intermetallic La3Ni4Ga2 in C2/m, r2SCAN structure, axes b < c < a by LAK + Boltzmann transport with a constant mean free path (remark: not checked against measurements) -> three-axis average of the transverse orbital MR at a field-mean free path product of 100 T nm 3.1 %, three-axis average of the transverse orbital MR at a field-mean free path product of 1000 T nm 72 %, orbital Δρ_∥/ρ_0 averaged over three axes at Bℓ = 100 T·nm 1.6 %, orbital Δρ_∥/ρ_0 averaged over three axes at Bℓ = 1000 T·nm 28 %
intermetallic LuRhSn in P-62m, r2SCAN structure by LAK + Boltzmann transport with a constant mean free path (remark: not checked against measurements) -> three-axis average of the transverse orbital MR at a field-mean free path product of 100 T nm 1.0 %, three-axis average of the transverse orbital MR at a field-mean free path product of 1000 T nm 25 %, orbital Δρ_∥/ρ_0 averaged over three axes at Bℓ = 100 T·nm 0.37 %, orbital Δρ_∥/ρ_0 averaged over three axes at Bℓ = 1000 T·nm 7.6 %
CaIr3Si7 in R-3c, r2SCAN structure by r2SCAN + SOC + Boltzmann transport with a constant mean free path (remark: not checked against measurements) -> three-axis average of the transverse orbital MR at a field-mean free path product of 100 T nm 1.9 %, three-axis average of the transverse orbital MR at a field-mean free path product of 1000 T nm 46 %, orbital Δρ_∥/ρ_0 averaged over three axes at Bℓ = 100 T·nm 0.79 %, orbital Δρ_∥/ρ_0 averaged over three axes at Bℓ = 1000 T·nm 20 %
intermetallic LiCaPb in P-6m2, r2SCAN structure by r2SCAN + SOC + Boltzmann transport with a constant mean free path (remark: not checked against measurements) -> three-axis average of the transverse orbital MR at a field-mean free path product of 100 T nm 1.1 %, three-axis average of the transverse orbital MR at a field-mean free path product of 1000 T nm 42 %, orbital Δρ_∥/ρ_0 averaged over three axes at Bℓ = 100 T·nm 0.075 %, orbital Δρ_∥/ρ_0 averaged over three axes at Bℓ = 1000 T·nm 1.2 %
HfGe2 in Cmcm, r2SCAN structure, axes c < a < b by PBEsol + Boltzmann transport with a constant mean free path (remark: not checked against measurements) -> three-axis average of the transverse orbital MR at a field-mean free path product of 100 T nm 3.2 %, three-axis average of the transverse orbital MR at a field-mean free path product of 1000 T nm 79 %, orbital Δρ_∥/ρ_0 averaged over three axes at Bℓ = 100 T·nm 1.9 %, orbital Δρ_∥/ρ_0 averaged over three axes at Bℓ = 1000 T·nm 37 %
Ba2Mg3Si4 in C2/m, r2SCAN structure, axes b < a < c by r2SCAN + SOC + Boltzmann transport with a constant mean free path (remark: not checked against measurements) -> three-axis average of the transverse orbital MR at a field-mean free path product of 100 T nm 7.1 %, three-axis average of the transverse orbital MR at a field-mean free path product of 1000 T nm 200 %, orbital Δρ_∥/ρ_0 averaged over three axes at Bℓ = 100 T·nm 3.1 %, orbital Δρ_∥/ρ_0 averaged over three axes at Bℓ = 1000 T·nm 43 %
pyrite-type NiAs2 in Pa-3, r2SCAN structure by r2SCAN + Boltzmann transport with a constant mean free path (remark: not checked against measurements) -> three-axis average of the transverse orbital MR at a field-mean free path product of 100 T nm 2.9 %, three-axis average of the transverse orbital MR at a field-mean free path product of 1000 T nm 120 %, orbital Δρ_∥/ρ_0 averaged over three axes at Bℓ = 100 T·nm 0.57 %, orbital Δρ_∥/ρ_0 averaged over three axes at Bℓ = 1000 T·nm 5.9 %
intermetallic K3Hg11 in Immm, r2SCAN structure, axes a < b < c by LAK + Boltzmann transport with a constant mean free path (remark: not checked against measurements) -> three-axis average of the transverse orbital MR at a field-mean free path product of 100 T nm 6.6 %, three-axis average of the transverse orbital MR at a field-mean free path product of 1000 T nm 120 %, orbital Δρ_∥/ρ_0 averaged over three axes at Bℓ = 100 T·nm 3.9 %, orbital Δρ_∥/ρ_0 averaged over three axes at Bℓ = 1000 T·nm 47 %
jacutingaite (HgPt2Se3), r2SCAN structure by r2SCAN + Boltzmann transport with a constant mean free path (remark: not checked against measurements) -> three-axis average of the transverse orbital MR at a field-mean free path product of 100 T nm 10 %, three-axis average of the transverse orbital MR at a field-mean free path product of 1000 T nm 290 %, orbital Δρ_∥/ρ_0 averaged over three axes at Bℓ = 100 T·nm 3.8 %, orbital Δρ_∥/ρ_0 averaged over three axes at Bℓ = 1000 T·nm 35 %
KRh2As2 (potassium rhodium arsenide) in I4/mmm, r2SCAN structure by HSE06 + Boltzmann transport with a constant mean free path (remark: not checked against measurements) -> three-axis average of the transverse orbital MR at a field-mean free path product of 100 T nm 0.99 %, three-axis average of the transverse orbital MR at a field-mean free path product of 1000 T nm 38 %, orbital Δρ_∥/ρ_0 averaged over three axes at Bℓ = 100 T·nm 0.18 %, orbital Δρ_∥/ρ_0 averaged over three axes at Bℓ = 1000 T·nm 8.0 %
RuSb (ruthenium antimonide) in Pnma, r2SCAN structure, axes b < a < c by LAK + Boltzmann transport with a constant mean free path (remark: not checked against measurements) -> three-axis average of the transverse orbital MR at a field-mean free path product of 100 T nm 1.1 %, three-axis average of the transverse orbital MR at a field-mean free path product of 1000 T nm 30 %, orbital Δρ_∥/ρ_0 averaged over three axes at Bℓ = 100 T·nm 0.50 %, orbital Δρ_∥/ρ_0 averaged over three axes at Bℓ = 1000 T·nm 14 %
A15 Mo3Ge in Pm-3n, r2SCAN structure by HSE06 + Boltzmann transport with a constant mean free path (remark: not checked against measurements) -> three-axis average of the transverse orbital MR at a field-mean free path product of 100 T nm 2.0 %, three-axis average of the transverse orbital MR at a field-mean free path product of 1000 T nm 36 %, orbital Δρ_∥/ρ_0 averaged over three axes at Bℓ = 100 T·nm 0.31 %, orbital Δρ_∥/ρ_0 averaged over three axes at Bℓ = 1000 T·nm 3.3 %
hexagonal Laves phase CaMg2, r2SCAN structure by r2SCAN + Boltzmann transport with a constant mean free path (remark: not checked against measurements) -> three-axis average of the transverse orbital MR at a field-mean free path product of 100 T nm 6.3 %, three-axis average of the transverse orbital MR at a field-mean free path product of 1000 T nm 120 %, orbital Δρ_∥/ρ_0 averaged over three axes at Bℓ = 100 T·nm 2.6 %, orbital Δρ_∥/ρ_0 averaged over three axes at Bℓ = 1000 T·nm 31 %
NiAs-type RhTe, r2SCAN structure by PBEsol + Boltzmann transport with a constant mean free path (remark: not checked against measurements) -> three-axis average of the transverse orbital MR at a field-mean free path product of 100 T nm 1.7 %, three-axis average of the transverse orbital MR at a field-mean free path product of 1000 T nm 31 %, orbital Δρ_∥/ρ_0 averaged over three axes at Bℓ = 100 T·nm 0.61 %, orbital Δρ_∥/ρ_0 averaged over three axes at Bℓ = 1000 T·nm 11 %
A15 Nb3Os in Pm-3n, r2SCAN structure by r2SCAN + Boltzmann transport with a constant mean free path (remark: not checked against measurements) -> three-axis average of the transverse orbital MR at a field-mean free path product of 100 T nm 1.4 %, three-axis average of the transverse orbital MR at a field-mean free path product of 1000 T nm 49 %, orbital Δρ_∥/ρ_0 averaged over three axes at Bℓ = 100 T·nm 0.74 %, orbital Δρ_∥/ρ_0 averaged over three axes at Bℓ = 1000 T·nm 16 %
Zr5ZnSb3 (zirconium zinc antimonide) in P63/mcm, r2SCAN structure by HSE06 + Boltzmann transport with a constant mean free path (remark: not checked against measurements) -> three-axis average of the transverse orbital MR at a field-mean free path product of 100 T nm 4.1 %, three-axis average of the transverse orbital MR at a field-mean free path product of 1000 T nm 50 %, orbital Δρ_∥/ρ_0 averaged over three axes at Bℓ = 100 T·nm 1.9 %, orbital Δρ_∥/ρ_0 averaged over three axes at Bℓ = 1000 T·nm 21 %